1. AlH3(N(CH3)3) adsorbed on Rh(111) precovered with 1.3 hfac per nm², 1.57 nm² cell, hfac: hexafluoroacetylacetonate: rev-vdW-DF2 (remark: it may split as it lands) net Bader charge of the adsorbate 1.31 e, work function shift upon adsorption -1.26 eV, largest harmonic frequency of the adsorbed species 3055 cm^-1
2. Ir(EtCp)(cod) adsorbed on Ir(211) precovered with 7.7 O per nm², 1.82 nm² cell, cod: 1,5-cyclooctadiene: rev-vdW-DF2 net Bader charge of the adsorbate 0.73 e, work function shift upon adsorption -1.76 eV, largest harmonic frequency of the adsorbed species 3147 cm^-1
3. RuCl₂(CO)₃ on Ru(0001) with 3.9 preadsorbed C₂H₅ per nm², 1.02 nm² cell: rev-vdW-DF2 net Bader charge of the adsorbate -1.30 e, work function shift upon adsorption 1.17 eV, largest harmonic frequency of the adsorbed species 1990 cm^-1